Calculated properties

We ran r²SCAN on a Ge–Ge defect pair (Ge$_\text{Si}$–Ge$_\text{Si}$) in diamond cubic Si [No. 227] (defect charge of 0) (remark: such values missed their lab check; one k-point can split like atoms by about 0.3 eV; the frozen core may make Si's shifts 10 to 20% too large) and found that its initial-state Si 2p core-level shift (CLS) in binding energy vs. pristine bulk, mean over 6 atoms 3.0 Å from the defect centre is 0.04 eV, its initial-state Si 2p core-level shift (CLS) in binding energy vs. pristine bulk, mean over 2 atoms 4.0 Å from the defect centre is 0.00 eV and its initial-state Si 2p core-level shift (CLS) in binding energy vs. pristine bulk, mean over 6 atoms 4.9 Å from the defect centre is -0.01 eV.